Calculated properties

When manganese diffusing by the vacancy mechanism in zirconium disilicide (ZrSi2) in No. 63 (Zr-site substitution with a V_Zr partner, c < a < b setting) is calculated with PBEsol on r2SCAN geometries, the Mn magnetic moment at the saddle point is 1.87 μ_B.
We ran optB88-vdW//rev-vdW-DF2 on transfer of the Cp ring from adsorbed Al(CH3CH(CH2)CH3)2(Cp) to the Al-terminated RuAl(100) surface, leaving Al(CH3CH(CH2)CH3)2* (remark: the same calculation in rev-vdW-DF2 missed its lab check; an adsorbate's ring lies on the surface, and has nearly left its metal; no saddle, and the path may rise further) and found that its top of the proposed energy profile, referenced to the adsorbed reactant is 0.08 eV.
When HCOOH/Ru(10-15) precovered with dmpd at a density of 1.2 nm⁻² (1.69 nm² cell, dmpd: 2,4-dimethylpentadienyl) is calculated with RPBE//rev-vdW-DF2 (remark: the same calculation in rev-vdW-DF2 missed its lab check on clean surfaces; an adsorbed state may be short-lived; the clean surface's cell may differ in width), the change in adsorbate binding energy from the clean surface (positive = weakened, negative = strengthened) is 0.09 eV.
When the reaction chd* → cyclo[CH2CHCHCHCHCH]* + H* on Rh(111) precovered with 1.9 (MeCp) per nm² (1.57 nm² cell, chd: 1,3-cyclohexadiene) is calculated with harmonic transition-state theory on r2SCAN+rVV10//rev-vdW-DF2 (remark: the same calculation in rev-vdW-DF2 missed its lab check on clean surfaces' barriers; any barrier to entering the layer is left out; the saddle is mainly another motion than the bond's breaking; the slab's lower magnetic state isn't used; may be too fast, as any rise to the separated fragments isn't counted), the decadic logarithm of the reactive sticking coefficient at 300 °C in the absence of blocking by the layer is 0.0.
When gaseous BH3(PMe3) (name: trihydrido(trimethylphosphine)boron) is calculated with binary-encounter-Bethe (BEB) theory on G0W0 levels//ωB97X-D3(BJ) (remark: not checked against measurements), the Maxwellian electron-impact ionization rate coefficient at Te = 2 eV is 3.8e-16 m³/s, the Maxwellian electron-impact ionization rate coefficient at Te = 3 eV is 3.3e-15 m³/s, the Maxwellian electron-impact ionization rate coefficient at Te = 5 eV is 2.3e-14 m³/s and the Maxwellian electron-impact ionization rate coefficient at Te = 10 eV is 1.2e-13 m³/s.
When the AbbA CaB-stacked HfSSe/GaSe heterobilayer with HfSSe on top, ordered Se-Hf-S from the bottom (site order bottom to top, uppercase = anion, coherently strained layers) is calculated with rev-vdW-DF2 (remark: not checked against measurements), the change in electrostatic potential from the bottom vacuum to the top vacuum is 76.6 mV, the interlayer shear mode frequency in the rigid-layer approximation is 11.3 1/cm and the rigid-layer breathing mode frequency is 26.0 1/cm.
We ran r²SCAN on zinc interstitial in amorphous Ti35Al15N50 (inserted into the largest voids, then relaxed, average over sites) (remark: a learned potential made the glass) and found that its atoms-in-molecules (AIM) charge on Zn in its relaxed site is 0.49 e, its volume enclosed by the zero-flux surfaces around Zn at its equilibrium site is 13.7 Å³, its atomic magnetic moment of Zn at a local energy minimum is 0 μ_B and its minimum interatomic distance to Zn at its resting site is 2.04 Å.
When Pd randomly substituted for Ti in titanium disilicide (TiSi2) in No. 70 (concentration 9% on the titanium sublattice, 2.9 per 100 sites overall) is calculated with GGA-PBEsol, the crystallographic density Dx is 4.38 g/cm3 and the relative volume difference from the pristine crystal with the same number of sites (uncertain by 0.5 percentage points or more) is 0.0 %.
We ran GGA-PBEsol on the band of the umbrella of CH3 bonded to Si (2 modes per cell) at the reacting site before the step O-H* + O-SiMe2(NMe2)* → (O)2SiMe2* + HNMe2 (earlier: SiMe2(NMe2)2 binds at O-H and loses NMe2 as HNMe2) on amorphous InGaZnO4 with 6.9 OH per nm² (1.2 nm² cell) (remark: not checked against measurements; one small patch, and a learned potential made the glass) and found that its IR intensity per cell with the field normal to the surface is 40 km/mol.
When the fourth intermediate in the aqueous cleavage of the Ge-N bond of GeF3-NHGe(OH)3 (a cluster model of the oxidised surface of a nitride of Ge) by water (3 further explicit waters, in pure water, associative path; at this point: adduct) is calculated with ωB97M-V/SMD//B3LYP-D4, the Wiberg bond order between the central Ge and the leaving N is 0.44, the IAO partial charge of the central Ge is 1.80 e and the intrinsic atomic orbital (IAO) charge of the departing nitrogen is -0.89 e.
We ran HSE06 on migration of the sodium interstitial in zinc(II) selenide (ZnSe) (path: the lowest for long-range travel, charge +1) (remark: not checked against measurements) and found that its migration barrier Em is 0.89 eV, its migration volume (positive if pressure raises the barrier) is 6.7 Å³, its dE_m/dε for in-plane biaxial strain, (001) plane (ε > 0 in tension) is -22 meV/%, its (∂Em/∂ε)_min over orientations, uniaxial stress along [110], tension positive is -33 meV/% and its max. dE_m/dε over orientations (uniaxial stress ∥ [110], tensile ε > 0) is 11 meV/%.
We ran r2SCAN+rVV10 on a single W adatom on Al(111) under 3% of biaxial compression (remark: not checked against measurements; a lower site may have been missed; the adatom is metastable, as it's lower once it enters or rearranges the surface) and found that its hopping diffusion barrier E_hop along the lowest-barrier direction is 0.547 eV.
We ran PBEsol ΔSCF on r2SCAN+rVV10 geometries on a Cl atom (in Cl2MoO; bonded to Mo, and to Cu of the surface; one of 2 alike) of the adsorbed product of the step MoO2Cl2 → MoOCl2* + O* on bare Cu(111) slab (θ = 1.14 nm⁻²) (remark: its lab check passed, but had no case like this; not fully relaxed in its magnetic state; the product may have lower forms) and found that its Cl 2p3/2 BE (vs. EF, one-point calibration to experiment) is 198.84 eV.
We ran r2SCAN+rVV10 with PBEsol's Born charges and ε∞ on a rutile TiO2 supercell (16 formula units) containing 1 interstitial H plus 1 Lu substituting for Ti (most stable of the configurations considered, sp. gr. P1, a ≤ b (ideal rutile axes), single domain at 0 K, cell fixed at its stress-free shape and volume) (remark: this method missed its lab check; the rutile cell can't hold a distortion that may lower it; the cell is polar, so this may be a frozen ferroelectric's response; undoped rutile TiO2 comes out much too soft) and found that its smallest principal value of the zero-frequency dielectric tensor is 149, its intermediate principal component of the diagonalized static dielectric tensor is 189 and its largest eigenvalue of the static dielectric tensor is 315.
When the reaction cyclo[C(CH3)(Si)CHCHCHCH]* → (MeCp)* + Si* on Si-terminated HfSi(210) (axes b < c < a) is calculated with rev-vdW-DF2 (remark: this method missed its lab check; the barrier may be too low, as DFT didn't follow the whole path), the transition-state energy relative to the adsorbed reactant is 0.26 eV.
When Pt on Zn's site in wurtzite ZnO in P63mc (net spin 0 μB at charge 0 and 1 μB at charge -1, in a metastable form at charge 0) is calculated with DD-r2SCAN (remark: a lower electronic state was found; such values missed their lab check), the emission linewidth at 0 K for hole capture by the -1 charge state is 0.39 eV.
We ran RPBE ΔSCF on r2SCAN+rVV10 geometries on a C atom (in C2H5; bonded to 3 H and C; one of 2 alike) of reacted GaEt3 (split into C2H5Ga (on Pt) and 2 × C2H5 (on Pt)) on bare Pt(111) slab (θ = 0.94 nm⁻²) (remark: its lab check passed, but had no case like this; other products may be lower) and found that its C 1s BE (vs. EF, one-point calibration to experiment) is 283.74 eV.
We ran LAK on r2SCAN geometries on an O atom (bonded to 1 Ga and 3 Zn at 1.88 to 2.13 Å) in a-InGaZnO (In:Ga:Zn = 1:1:2) (quenched structure 8, no defects) (remark: such values missed their lab check; a learned potential made the glass) and found that its ¹⁷O NMR quadrupolar coupling parameter C_Q is -1.94 MHz.
We ran HSE06 on vanadium (V, which isn't a vacancy) on Si's site next to interstitial H in 4H-SiC in P63mc (4H polytype, charge +1, spin 1/2, on the quasi-cubic site of Si, about C1 symmetry, nucleus: V with 1 H at 1.85 Å, 4 C at 1.89 to 2.19 Å and 3 Si at 2.55 to 2.62 Å, part of the defect and with the most spin) (remark: not checked against measurements) and found that its vanadium-51 quadrupolar coupling CQ is -8.08 MHz and its η is 0.82.
When a pair made of a tungsten-for-hafnium substitution and a zirconium-for-hafnium substitution in monoclinic hafnia (charge 0, spin 1, about C1 symmetry, nucleus: Hf with 7 O at 2.05 to 2.24 Å, 3.42 Å from the atom with the most spin) is calculated with HSE06 (remark: hardly checked against measurements for such a metal; the isotropic part lacks core polarization), the A_iso(¹⁷⁷Hf) is 5.21 MHz and the ¹⁷⁷Hf dipolar HFC A_dip (A∥ = A_iso + 2A_dip) is 0.20 MHz.
When a cobalt-for-aluminum substitution in aluminum nitride (AlN) (N↑ − N↓ equivalent to 3 μB at q = -1 and 2 μB at q = -2) is calculated with HSE06 (remark: such barriers missed their lab check, and real ones can be far lower), the Eb,n (classical, CC diagram, q = -1 before capture) is 0.13 eV and the nonradiative electron capture barrier in the Marcus approximation, charge state -1 before capture is 0.13 eV.
We ran HSE06 on an O vacancy near the (0001)-oriented 4H-SiC/Al2O3 interface (0.8 Å into the amorphous Al2O3 from interface 1, the Si face, (0001), of 4H-SiC against Al2O3, total charge +2, reaction: H in the O vacancy + H on a nearby anion → the vacancy + H2) (remark: one path at one site in one model; not checked against measurements) and found that its energy barrier from the initial state to the transition state is 0.83 eV, its ETS − EFS is 0.36 eV and its ΔE = E_final − E_initial is 0.47 eV.
We ran ωB97M-V/SMD//B3LYP-D4 on the first transition structure for solution-phase (water) oxidation of the Zn–S linkage of Zn(OH)(H2O)2–SH, a cluster model of ZnS, by Br2 (3 further explicit waters, etchant at 1 mol/L, multistep oxidation; at this point: S-Br forms) and found that its Wiberg bond order between the central Zn and the leaving S is 0.36, its IAO partial charge of the central Zn is 1.47 e and its intrinsic atomic orbital (IAO) charge of the departing sulfur is -0.83 e.
We ran PW6B95-D3(BJ)//ωB97X-D3(BJ) on the homogeneous gas reaction Nb(CH3O)5 + CH3 → Nb(CH3O)4(HCHO) + CH4 (abstraction route) (remark: the same calculation in ωB97M-V missed its lab check on transition metals' reaction enthalpies) and found that its 298 K reaction enthalpy is -60.9 kJ/mol.
We ran r2SCAN on r2SCAN+rVV10 geometries on a C atom (in C12H29N3Ta; bonded to 2 H, N and C; 4.0 Å above the adsorbate-free surface's top heavy atom) of the adsorbed product of the step O-H* + Ta(NtBu)(NEt2)3 → O-Ta(NtBu)(NEt2)2* + HNEt2 on hydroxylated (0001) slab of hexagonal La2O3 (OH coverage: 10.0 nm⁻²) (θ = 0.83 nm⁻²) (remark: one of several forms of this termination; the surface is metastable, as it has a lower form; the product may have lower forms) and found that its Bader effective charge of carbon in the ground state is 0.40 e.
We ran HSE06 on a pair made of a nitrogen-for-oxygen substitution and a silicon-for-yttrium substitution in cubic yttria in No. 206 (charge -1, spin 1/2, on the Y site with 6 O at a mean 2.28 Å, about C1 symmetry, nucleus: O with 4 Y at 2.21 to 2.30 Å, 4.17 Å from the atom with the most spin) (remark: this charge is never the stable one; the sign means little, as η is near 1) and found that its oxygen-17 quadrupole coupling constant (QCC) is 0.79 MHz and its η is 0.93.
We ran PBEsol on r2SCAN geometries on an extra Mg atom in amorphous Ta3N5 (Fermi level at mid-gap) (remark: not checked against measurements; a learned potential made the glass) and found that its ground-state charge state is 2 e.
When the gas-phase protolysis MoI4 + HN(CH3)2 → Mo(N(CH3)2)I3 + HI is calculated with PW6B95-D3(BJ)//ωB97X-D3(BJ) (remark: the same calculation in ωB97M-V missed its lab check on transition metals' reaction enthalpies), the 298 K reaction enthalpy is 27.3 kJ/mol.
We ran r2SCAN+rVV10 on a Pt monomer on Nb(110) (remark: this method missed its lab check on metal adatoms) and found that its adsorption energy relative to the free atom (negative = bound) is -7.061 eV.
We ran HSE06 on r2SCAN geometries on an O atom (bonded to 1 In and 2 Ga; 3.68 Å from the defect) at an O vacancy (charge +2; the missing O was bonded to 2 In, 1 Ga and 1 Zn; nearest metals In at 2.3 Å, Zn at 2.3 Å, In at 2.9 Å, Ga at 2.9 Å and Ga at 3.4 Å) in a-InGaZnO (In:Ga:Zn = 2:3:1) (remark: such values missed their lab check; a learned potential made the glass) and found that its ¹⁷O NMR quadrupolar coupling parameter C_Q is 4.42 MHz.
We ran ωB97X-D3(BJ) on the transition state of the gas-phase oxidative addition Ru(acac)2(CO) + CH3CH2I → Ru(C2H5)(acac)2I(CO) (singlet path; acac: acetylacetonate) and found that its absolute value of the imaginary frequency is 259 1/cm and its net Hirshfeld charge on the first reactant moiety is 0.04 e.
We ran PBEsol ΔSCF on r2SCAN+rVV10 geometries on an N atom (in C2H6N; bonded to 2 C, and to Si of the surface) of reacted HfCp(NMe2)3 (split into C9H17FHfN2 (with F from the slab, with no bond to the surface) and C2H6N (on Si)) on Si(100)-(2×1), with one F on each dimer atom (coverage 0.85 per nm²) (remark: not checked against measurements; other products may be lower) and found that its core-level shift of N 1s, referenced to N bonded to 2 C and Hf in isolated HfCp(NMe2)3, mean of 3 such atoms is 1.01 eV.